Task: estimate the DFT (PBEsol) result for ordered Sn₀.₁₈₇₅Ge₀.₄₃₇₅Si₀.₃₇₅ (R3m, #160).
Answer: formation enthalpy 0.1 eV atom⁻¹

Task: estimate the hybrid DFT (HSE06) result for Mo2Ti2S3Te5 (P3m1) (remark: doubtful: it includes the strain energy of another functional's geometry).
Answer: formation enthalpy -0.7 eV atom⁻¹

Q: What does DFT (PBEsol) give for HgCd₅S₂Te₄ (P3m1, #156)?
A: The formation enthalpy is -0.4 eV atom⁻¹.

Q: What does DFT (r2SCAN) give for Ti₂Ir (I4/mcm, #140)?
A: The formation enthalpy is -0.7 eV atom⁻¹.

Task: estimate the DFT (r2SCAN) result for LiNbPtZn (F-43m, #216).
Answer: formation enthalpy -0.5 eV atom⁻¹

Q: What does DFT (r2SCAN) give for ordered NiS₀.₅Se₀.₅ (I-4m2, #119)?
A: The formation enthalpy is -0.3 eV atom⁻¹.

Task: estimate the DFT-LDA result for AgAl₂S₄ (P-42m, #111).
Answer: formation enthalpy -0.9 eV atom⁻¹

Task: estimate the DFT-LDA result for CaOsN₃ (Cmcm, #63) (remark: doubtful: it includes the strain energy of another functional's geometry).
Answer: formation enthalpy -0.4 eV atom⁻¹

Q: What does PET-OMat-S (machine-learned potential) give for MnPtCu₂ (P4/mmm, #123)?
A: The formation enthalpy is -0.2 eV atom⁻¹.

Q: What does DFT (PBEsol) give for Pt₄S (P-42₁c, #114)?
A: The formation enthalpy is 0.1 eV atom⁻¹.

Task: estimate the MS-B86bl result for SrMoF₆ (Fm-3m, #225).
Answer: formation enthalpy -2.9 eV atom⁻¹

Q: What does MACE-MPA-0 (machine-learned potential) give for Sc₂CuAgO₄ (P-6m2, #187)?
A: The formation enthalpy is -2.5 eV atom⁻¹.